Crystal, Symmetry, Case, Functional, Remark, Result
TaTi, Cmmm, -, DFT-PBEsol, doubtful: it includes the strain energy of another functional's geometry, relative total energy (P6̄m2 phase taken as zero) -97.69 meV per atom
In₅P₃As₂, I4̄m2, -, GFN1-xTB (tight binding), -, elastic stiffness constant C44 23.83 GPa; Poisson's ratio from the Hill-averaged bulk and shear moduli 0.356; empirical-model Hv 2.956 GPa; isotropic aggregate V_P 4.188 km s⁻¹; S-wave velocity of the polycrystalline material 1.979 km s⁻¹; Debye temperature Θ_D from the average sound velocity 220.6 K
vanadium disulfide (VS₂), -, two-dimensional crystal, PBEsol+U, without LO-TO splitting, maximum zone-center phonon frequency (no LO-TO splitting) 455 cm^-1
V₂Mo₂S₇Te, P3m1, (0001) in-plane biaxial strain of -1%, PBE+D3(BJ), -, "electronic density of states near the Fermi level (within about 0.4 eV) 0.367 states/eV per atom; spin polarisation in the vicinity of the Fermi level -20.44 %; largest local magnetic moment (spin contribution) 0.745 μB; ΔE vs. the undeformed cell 2.794 meV per atom; average in-plane normal stress (+ tensile, − compressive) -2.354 GPa"
Sr2SnRuO6, P4/mmm, -, SevenNet-l3i5 (machine-learned potential), without LO-TO splitting, maximum zone-center phonon frequency (no LO-TO splitting) 737 cm^-1
PbSiGe₂, P3m1, -, PET-OMAD-S (machine-learned potential), -, formation enthalpy 0.2 eV atom⁻¹
SnSi₂O₆, C222, -, HSE06@PBE, -, calculated E_g (direct) 5.162 eV
NbTaCu₆S₈, P4̄2m, -, PET-OMAD-S (machine-learned potential), -, lowest optical-branch frequency at the BZ center (negative for an imaginary mode) 43.89 cm^-1
WHfS₃Se, P3m1, -, PBE+D3(BJ), -, total DOS at the Fermi energy 0.244 states/eV per atom
Ti₂CaBaO₆, P4mm, -, DFT-PBE, -, Hill shear modulus 35.11 GPa; Hill-averaged Young's modulus 90.36 GPa; elastic stiffness constant C11 247.9 GPa; elastic stiffness constant C12 110.5 GPa; elastic stiffness constant C13 72.58 GPa
Ir7Pt, Cmmm, "+2.4% biaxial strain in the (010) plane, other dimensions held", vdW-DF-C09, -, "electronic density of states near the Fermi level (within about 0.2 eV) 1.105 states/eV per atom; ΔE vs. the undeformed cell 40.00 meV per atom; average in-plane normal stress (+ tensile, − compressive) 17.00 GPa"
NaLiBi2O6, Cmmm, -, MACE-MPA-0 (machine-learned potential), -, Hill shear modulus 45.04 GPa; Hill-averaged Young's modulus 117.5 GPa; Poisson's ratio from the Hill-averaged bulk and shear moduli 0.304; isotropic aggregate V_P 4.927 km s⁻¹; S-wave velocity of the polycrystalline material 2.615 km s⁻¹; Debye temperature Θ_D from the average sound velocity 363.5 K